compound & space group & case & functional & remark & Fermi-contact hyperfine coupling a for silicon-29 [MHz] & ²⁹Si anisotropic HFCC A$_{aniso}$ (A∥ = A$_{iso}$ + 2A_aniso) [MHz] \\
\hline
4H-SiC & - & (P$_{\mathrm{C}}$ + V$_{\mathrm{C}}$) complex, 4H polytype, charge +2, spin 1/2, on the quasi-cubic site of C and the quasi-cubic site of C, about C1 symmetry, nucleus: Si with 3 C at 1.83 to 1.87 Å, with the most spin & r2SCAN on HSE06 geometries & the isotropic part lacks core polarization & -131 & -23.2 \\
diamond cubic Si & Fd-3m & Te on Si's site next to a vacancy of Si, charge +1, spin 1/2, about Cs symmetry, nucleus: Si with 3 Si at 2.34 Å, with the most spin & PBEsol on HSE06 geometries & the isotropic part lacks core polarization & -215 & -41.4 \\